When the Wulff shape of antipolar orthorhombic (Pbca) HfO2 (long axis a, with water at a chemical potential of -1.0 eV from a free molecule's energy at 0 K, built from the faces (001), (010), (011), (100), (201), (210), (211)) is calculated with r2SCAN+rVV10 (remark: not checked against measurements), the area share of the (211) faces is 27 %, the area share of the (100) faces is 8 %, the area share of the (001) faces is 6 %, the area share of the (010) faces is 5 %, the area share of the (011) faces is 15 % and the area share of the (201) faces is 11 %.

When the aq. reaction producing HfF3Cl + Hf(OH)4 from HCl + Hf(OH)3(OHfF3) (1 M undissociated species in pure water, implicit solvent only) is calculated with ωB97M-V/C-PCM//B3LYP-D4 (remark: checked against only a few measurements), the Gibbs free energy of reaction at 25 °C is 1.7 kJ/mol.

We ran r2SCAN+rVV10 on hydroxylated hexagonal La2O3(0001) (rearranged, surface OH) with 6.7 HCl/nm² adsorbed (periodic surface cell, 1.20 nm² in area) (remark: a rebuilt layer, which a real surface needn't reach) and found that its number of broken back bonds per cell is 28.

When the reaction RhF6* → RhF5* + F* on Si-terminated MnP-type RhSi(011) (axes b < a < c) precovered with 3.8 N(CH3)2 per nm² (slab area 1.58 × 10⁻¹⁴ cm² per cell) is calculated with harmonic transition-state theory on r2SCAN+rVV10//rev-vdW-DF2 (remark: the same calculation in rev-vdW-DF2 missed its lab check on clean surfaces' barriers; the layer rearranges into a higher form than its reference, and a lower one may exist; may be too fast, as any rise to the separated fragments isn't counted), the 200 °C forward rate constant, log10(k/s⁻¹) is 9.6, the 300 °C forward rate constant, log10(k/s⁻¹) is 10.1 and the 400 °C forward rate constant, log10(k/s⁻¹) is 10.5.

We ran r2SCAN+rVV10 on WF6 adsorbed on H-terminated Ge(110), with one H on each top Ge atom (adsorbed as the whole molecule, 0.74 per square nanometre) (remark: the gap nearly closes, so it's sensitive to the cell and method) and found that its shortest nonbonded distance from F of the adsorbed species to Ge of the substrate surface is 3.36 angstrom and its largest W-F bond length change upon adsorption is 0.009 angstrom.

We ran r2SCAN+rVV10 on polar orthorhombic (Pca21) HfO2 with Gd on 6.25% of the cation sites and compensating vacancies on 1.56% of the O sites ((001) film at -2% biaxial strain, one quasi-random Hf30Gd2O63 cell, uniform polarization reversal through the tetragonal structure) (remark: this method missed its lab check; real films switch at far lower fields) and found that its forward-switching intrinsic Ec, from the steepest gradient of the energy–polarization path is 16.3 MV/cm and its homogeneous-switching coercive field from the path's steepest slope, backward is 10.1 MV/cm.

When the splitting of surface-bound AlCl2 into surface-bound AlCl and Cl on the Al/Co-terminated (110) face of CoAl already carrying 5.5 adsorbed phosphorus atoms per square nanometer (slab area 0.91 × 10⁻¹⁴ cm² per cell) is calculated with RPBE//rev-vdW-DF2 (remark: the saddle has no imaginary mode on a rigid slab; the surface itself rearranges), the coverage-induced shift of the transition-state energy from its clean-surface value, both relative to the gas phase is 0.98 eV.

When an O atom (bonded to 2 Ga and 1 Zn; 3.23 Å from the defect) at an O vacancy (charge 0; the missing O was bonded to 2 Ga and 1 Zn; nearest metals Zn at 1.5 Å, Ga at 1.6 Å, Ga at 2.5 Å, Zn at 3.0 Å and Ga at 3.3 Å) in amorphous Ga-Zn mixed oxide with a molar Ga-to-Zn ratio of 1:1 is calculated with r2SCAN (remark: not checked against measurements; a learned potential made the glass; with the core hole its sign may differ), the initial-state O 1s core-level binding energy shift relative to the O average in the defect-free film is 0.34 eV and the initial-state oxygen 1s core-electron binding energy minus that of the same atom without the defect is 0.10 eV.

When the reaction O-Ti(OtBu)3* + H2O → O-Ti(OH)(OtBu)2* + tBuOH (co-reactant's ligand exchange; following O-H* + Ti(OtBu)4 → O-Ti(OtBu)3* + tBuOH; the grafted Ti is bonded to one O and one OH of the surface) on hydroxylated anatase TiO2(001) (4.7 terminal OH nm⁻²) (slab model with a 1.28 nm² lateral cell) is calculated with r2SCAN+rVV10, the interatomic distance of the newly created Ti-O bond in the reaction product is 1.85 angstrom and the interatomic distance of the newly created H-O bond in the reaction product is 0.98 angstrom.

When Mg replacing Si at a full screw dislocation in silicon in Fd-3m (Burgers vector 1/2⟨110⟩, line along ⟨110⟩, core structure: glide set, reconstructed with a double period, one defect per 15.4 Å of line) is calculated with r2SCAN (remark: not checked against measurements), the charge transition level ε(0/-1) at the dislocation core, relative to the bulk VBM is 0.49 eV, the charge transition level ε(+1/0) in the bulk, relative to the VBM is 0.08 eV, the charge transition level ε(0/-1) in the bulk, relative to the VBM is 0.28 eV and the charge transition level ε(-1/-2) in the bulk, relative to the VBM is 0.60 eV.

When NbN in Fm-3m (in biaxial tension in (100), equal strains in the plane, free along its normal) is calculated with r2SCAN (remark: in r2SCAN the structure is unstable, or nearly so, even before it's strained), the Nb-N bond length (most elongated bond) under a biaxial strain of 0% is 2.206 angstrom, the Nb-N bond length (most elongated bond) under a biaxial strain of 0.8% is 2.223 angstrom, the Nb-N bond length (most elongated bond) under a biaxial strain of 2% is 2.250 angstrom, the Nb-N bond length (most elongated bond) under a biaxial strain of 4% is 2.294 angstrom, the Nb-N bond length (most elongated bond) under a biaxial strain of 6% is 2.338 angstrom and the Nb-N bond length (most elongated bond) under a biaxial strain of 8% is 2.382 angstrom.

When a vacancy on the C site near the interface of SiO2 on the polar faces of 4H-polytype SiC, model 3 (SiC side of interface 1 between Si-face 4H-SiC(0001) and SiO2, depth 3.8 Å, site with bonds to 4 Si) is calculated with HSE06 (remark: one site in one model; this method missed its lab check), the disproportionation energy U_eff for 2 D^q → D^(q+1) + D^(q−1), q = +1 is 0.15 eV, the disproportionation energy U_eff for 2 D^q → D^(q+1) + D^(q−1), q = 0 is 1.27 eV and the disproportionation energy U_eff for 2 D^q → D^(q+1) + D^(q−1), q = -1 is 0.05 eV.

When vacancy-mediated Cr diffusion in IrAl intermetallic in Pm-3m (substitutional on the Al site, paired with V_Al) is calculated with optB86b-vdW on r2SCAN geometries (remark: not checked against measurements), the impurity–vacancy binding energy (positive if attractive) is -0.09 eV.

When single Ca adatom on a free-standing pristine 1T-SnS2 monolayer is calculated with RPBE on r2SCAN+rVV10 geometries (remark: the same calculation in r2SCAN+rVV10 missed its lab check; a lower state that displaces an atom of the sheet isn't counted), the E_sheet + E_free atom − E_sheet+atom at the most stable site is 3.29 eV.

We ran HSE06 on r2SCAN+rVV10 geometries on La/Ta co-doped tetragonal Hf0.5Zr0.5O2 (P42/nmc) with 6.25% La and 6.25% Ta on the cation sites (in-plane lattice fixed to the polar phase's (001) plane at +2% biaxial strain, most stable orientation of this phase, one Hf14Zr14La2Ta2O64 special quasirandom structure) (remark: not checked against measurements; the tetragonal cell is distorted, and is tetragonal only on average) and found that its calculated band gap (counting any defect levels) is 5.62 eV.

We ran LAK on r2SCAN geometries on an O atom (bonded to 2 In and 2 Zn at 1.93 to 2.26 Å) in a-In–Ga–Zn–O with cation ratio In:Ga:Zn = 5:1:3 (quenched structure 5, no defects) (remark: such values missed their lab check; a learned potential made the glass) and found that its ¹⁷O C_Q is 2.34 MHz.